Simulation summary

Task: estimate the M05 result for InAg4Y3Te8 (space group No. 12).
Answer: theoretical Eg^dir 1.242 eV

Task: estimate the MACE-MPA-0 (machine-learned potential) result for La2GeTiO6 (space group R-3).
Answer: V/N 13.7 Å³/atom

Q: What does mBEEF give for Al3PAsSb (space group C2221) (remark: doubtful)?
A: The effective mass of electrons is 0.34 mₑ.

Task: estimate the rev-vdW-DF2 result for TiCu3LiTe4 (space group No. 215) (+4.5% biaxial strain in the (111) plane).
Answer: V/N 25.9 Å³/atom

Task: estimate the r2SCAN+D3(BJ) result for titanium triselenide (TiSe3) (space group No. 63) (on the lattice of TiS3) (remark: without LO-TO splitting).
Answer: highest-frequency Γ mode without LO–TO splitting 340 cm⁻¹

Q: What does GGA-PBEsol give for Zn4MgS4Se (space group No. 160) (+3% biaxial strain in the (0001) plane)?
A: The ε(0) is 9.4.

Task: estimate the PET-MAD-S 1.6 (machine-learned potential) result for Ga3InNSb3 (space group No. 156) (remark: without LO-TO splitting).
Answer: highest-frequency Γ mode without LO–TO splitting 611 cm⁻¹

Q: What does r²SCAN give for iron monoaluminide (FeAl) (space group No. 74)?
A: The lowest q = 0 optical phonon frequency ν_opt (minus sign if imaginary) is 115.9 cm⁻¹.

Q: What does GGA-PBEsol give for Ga3ZnTi3Ge2 (space group No. 189)?
A: The V/N is 15.3 Å³/atom.

Q: What does rev-vdW-DF2 give for AgBa2 (space group No. 139)?
A: The V/N is 42.8 Å³/atom.

Task: estimate the MACE-MPA-0 (machine-learned potential) result for Cr3MnSn2 (space group P4mm).
Answer: G_VRH 47.92 GPa, Hill Young's modulus EH 118.3 GPa, single-crystal elastic constant C11 109.9 GPa, single-crystal elastic constant C12 33.24 GPa, single-crystal elastic constant C13 65.35 GPa and single-crystal elastic constant C33 151.3 GPa

Q: What does LDA give for Pb3S2Se (space group Immm)?
A: The lowest q = 0 optical phonon frequency ν_opt (minus sign if imaginary) is 23.71 cm⁻¹.

Q: What does r2SCAN+D3(BJ) give for Cd2Cs2OSe2 (space group No. 12)?
A: The effective mass of electrons is 0.25 mₑ.

Q: What does rev-vdW-DF2 give for AgSrBr6 (space group No. 2)?
A: The theoretical Eg is 0.00 eV.

Q: What does MACE-MPA-0 (machine-learned potential) give for Ga3AlAsP3 (space group Pm)?
A: The lowest q = 0 optical phonon frequency ν_opt (minus sign if imaginary) is 73.87 cm⁻¹.

Task: estimate the HSE result for Al3CoRu2 (space group No. 164) (remark: doubtful: it includes the strain energy of another functional's geometry).
Answer: formation energy per atom -0.74 eV atom⁻¹

Task: estimate the HISS result for CuIrZrMg (space group No. 216).
Answer: single-crystal elastic constant C44 72.59 GPa, ν (Hill average) 0.347, longitudinal sound velocity vl (polycrystalline) 4.758 km/s, vt (polycrystal) 2.303 km/s and Debye temperature ΘD from the average sound velocity 304.4 K

Q: What does BEEF-vdW give for Al4PtRh3 (space group No. 47) (at 1.5 GPa)?
A: The average DOS within approximately ±0.2 eV of the Fermi level is 0.287 states/eV per atom.

Q: What does r²SCAN give for Sn4Pd3 (space group No. 12)?
A: The V/N is 20.6 Å³/atom.

Task: estimate the OFR2 result for Zn2Au3Ta (space group No. 123).
Answer: V/N 16.0 Å³/atom

Task: estimate the HISS result for LuIr (space group P63/mmc) (remark: doubtful: it relaxed to a cell whose proportions differ from the given one's by over 8%).
Answer: theoretical Eg 0.00 eV

Q: What does MACE-MPA-0 (machine-learned potential) give for BeMgSbH (space group No. 156)?
A: The single-crystal elastic constant C44 is 18.77 GPa, the ν (Hill average) is 0.334, the longitudinal sound velocity vl (polycrystalline) is 4.441 km/s, the vt (polycrystal) is 2.215 km/s and the Debye temperature ΘD from the average sound velocity is 295.7 K.

Task: estimate the rVV10 result for Sn2TiS3Se3 (space group No. 156).
Answer: V/N 24.0 Å³/atom

Q: What does r²SCAN give for HgZn3Mg4As4 (space group No. 1) (remark: without LO-TO splitting)?
A: The highest-frequency Γ mode without LO–TO splitting is 283 cm⁻¹.

Q: What does PBEsol+DMFT give for CoRuMoW (space group No. 25)?
A: The theoretical Eg is 0.00 eV.

Task: estimate the GGA-PBEsol result for CoIrGe2 (space group Pmn21) (-1% uniaxial strain along [010]).
Answer: V/N 14.2 Å³/atom

Task: estimate the MACE-MPA-0 (machine-learned potential) result for Nb2W2CN3 (space group No. 38).
Answer: incompressibility 297 GPa

Q: What does HSE give for Ga5P4Sb (space group Cm)?
A: The mean nearest-neighbour (NN) distance of gallium for a coordination number of 4 is 2.426 Å.

Task: estimate the optB88-vdW result for HgMg3O4 (space group No. 12).
Answer: theoretical Eg 1.03 eV

Q: What does MACE-MPA-0 (machine-learned potential) give for ZrY2MgN4 (space group No. 121)?
A: The formation energy per atom is -1.36 eV atom⁻¹.

Task: estimate the HISS result for AlK2H5 (space group No. 123).
Answer: theoretical Eg^dir 4.223 eV

Task: estimate the LDA result for dreyerite (bismuth vanadium tetraoxide) (+2.25% biaxial strain in the (001) plane).
Answer: theoretical Eg^dir 2.521 eV